First-principles data

cadmium(0001) bonded to tin dioxide (110) by r2SCAN+rVV10 (remark: this method failed a lab check: a work of adhesion's change between two substrates) -> interfacial cleavage energy 1.08 J m⁻², work of adhesion W<sub>ad</sub> (at most 2γ_metal) 0.919 J m⁻², contact angle (CA) 0 degrees
rock-salt erbium arsenide (100) on a fcc platinum(100) substrate, lattice match 4 by r2SCAN+rVV10 -> work of separation (WoS) 3.13 J m⁻², smallest cross-interface atomic separation 2.41 Å, work function of ErAs minus that of Pt -1.74 eV
rhombohedral KErS<sub>2</sub>(0001) on a cubic zinc selenide (111)A substrate, lattice match 2 by r2SCAN+rVV10 -> work of separation (WoS) 0.344 J m⁻², smallest cross-interface atomic separation 3.21 Å, interface dipole -1.73 eV
CsCl-type HoHg(100) on a monoclinic vanadium pentoxide (001) substrate by r2SCAN+rVV10 (remark: this method failed a lab check: work of separation) -> work of separation (WoS) 5.70 J m⁻²
cubic beryllium selenide (100) on orthorhombic HfGeTe<sub>4</sub>(010) by r2SCAN+rVV10 with HSE06 band edges -> VBO (BeSe relative to HfGeTe<sub>4</sub>) -0.490 eV, CBO (BeSe relative to HfGeTe<sub>4</sub>) 2.19 eV
orthorhombic CsS(010) on tetragonal copper indium sulfide (101) by r2SCAN+rVV10 with HSE06 band edges -> VBO (CsS relative to CuInS<sub>2</sub>) -0.344 eV, CBO (CsS relative to CuInS<sub>2</sub>) 1.17 eV
magnesium bromide/palladium disulfide van der Waals heterostructure by r2SCAN+rVV10 with HSE06 band edges (remark: this method failed a lab check: barrier for holes) -> VBO (PdS<sub>2</sub> relative to MgBr<sub>2</sub>) 1.92 eV
cubic strontium oxide (100) on a tetragonal copper gallium sulfide (110) substrate by r2SCAN+rVV10 -> work of separation (WoS) 0.800 J m⁻², smallest cross-interface atomic separation 1.90 Å, interface dipole -3.14 eV
P-AuBr(001) on tetragonal Rb<sub>2</sub>HgO<sub>2</sub>(110), lattice match 3 by r2SCAN+rVV10 with HSE06 band edges -> VBO (AuBr relative to Rb<sub>2</sub>HgO<sub>2</sub>) -0.493 eV, CBO (AuBr relative to Rb<sub>2</sub>HgO<sub>2</sub>) -1.38 eV
fcc cobalt(100) on a tetragonal copper indium sulfide (103) substrate by r2SCAN+rVV10 -> smallest cross-interface atomic separation 2.23 Å, interface dipole -0.785 eV
P6222 NbSi2(0001) on P-6m2 InSe(0001) by r2SCAN+rVV10 -> smallest cross-interface atomic separation 2.64 Å, interface dipole -0.525 eV
fcc silver(100) on an orthorhombic indium phosphate (011) substrate by r2SCAN+rVV10 (remark: this method failed a lab check: work of separation) -> work of separation (WoS) 1.08 J m⁻²